L12 AgPt3
functional: r²SCAN
electronic density of states near the Fermi level (within about 0.4 eV): 0.816 states/eV per atom

ordered PtS0.25Se1.25Te0.5 [P1, #1], neutral antisite Se on the Pt sublattice (Se_Pt) (site 4 of 4), vs. pure elements, 24 atoms/cell
functional: PET-OMat-S (machine-learned potential)
remark: doubtful: it includes the strain energy of another functional's geometry
formation energy E_f: 2.00 eV

intermetallic Sc2Pd2Ga(001) surface [Immm, #71], 11.5 Å slab
functional: PBEsol+D3(BJ)+SOC
remark: doubtful: it includes the strain energy of another functional's geometry
surface energy σ: 2.02 J m⁻²

MgAl2B6 (magnesium aluminum boride), (10-10) thin film, film thickness ca. 14 Å, Miller–Bravais indices {11-20} in the underlying hexagonal lattice
functional: HSE
remark: doubtful
work function φ: 5.14 eV

Pd4GeSe8 [R-3m, #166], neutral missing Pd atom (v_Pd) (site 2 of 2), supercell size: 26 atoms
functional: vdW-DF-C09
electronic density of states near the Fermi level (within about 0.4 eV): 0.482 states/eV per atom

BaCuZn2 [R-3m], (11-20) surface, 4.3 Å film
functional: r2SCAN+SOC
electronic density of states near the Fermi level (within about 0.2 eV): 0.738 states/eV per atom

intermetallic CuHf2Bi3 [P-4m2, #115], Pd substituting for Cu (Pd_Cu), 1-in-4 replacement
functional: GGA-PBEsol
substitution energy: -0.89 eV

Ti2Pd2AlSb (titanium palladium aluminum antimonide) [I-42d, #122], (110) surface, 4.3 Å slab
functional: GGA-PBEsol
work function φ: 4.20 eV

NiHfAs2 [P4/nmm], (100) surface, 5.7 Å film
functional: GGA-PBEsol
calculated band gap Eg: 0.00 eV

intermetallic Nb4Ag3AuIn4 [Imm2, #44]
functional: GGA-PBEsol
electronic density of states near the Fermi level (within about 0.4 eV): 0.928 states/eV per atom
alloy formation enthalpy from the P63/mmc parent compounds NbAuIn and NbAgIn: -0.253 meV atom⁻¹

Li2SiSe3 [Cmc21, #36]
functional: DFT-LDA
ΔEf: -0.86 eV per atom

intermetallic MnAu7 [I4/mmm, #139], neutral missing Au atom (v_Au) (site 2 of 3), supercell size: 32 atoms
functional: HISS
electronic density of states near the Fermi level (within about 0.4 eV): 0.244 states/eV per atom
total spin magnetic moment of the cell: 0.091 μB
largest local spin magnetic moment μ_spin: 4.691 μB